DFT results

| Compound | System | Theory | Remark | ΔE_bulk of the parent crystal at the same strain vs. the strain-free m-phase (P21/c) [meV per cation] |
|---|---|---|---|---|
| unsupported (110) nanosheet comprising 6 cationic layers of t-HfO2 (P42/nmc) | clean surfaces, biaxial strain ε = -1.5%, indices of the 3.6 × 3.6 × 5.2 Å bulk cell | r²SCAN on r²SCAN+rVV10 geometries | not checked against measurements | 179.1 |
| polar o-phase (Pca21) ZrO2 (011) film with 8 layers of metal ions and vacuum on both sides | polar axis along c, under -3% biaxial strain, 1 OH⁻ adsorbed on the positive surface and 1 H⁺ on the negative surface per 36 Å² cell | LDA on r²SCAN+rVV10 geometries | not checked against measurements | 64.5 |
| polar o-phase (Pca21) Hf0.5Zr0.5O2 (001) film with 6 layers of metal ions and vacuum on both sides | polar axis c, Hf and Zr in alternate planes, at +3% biaxial strain, bare, faces named by its polarization as cut | r²SCAN+rVV10 | not checked against measurements | 120.3 |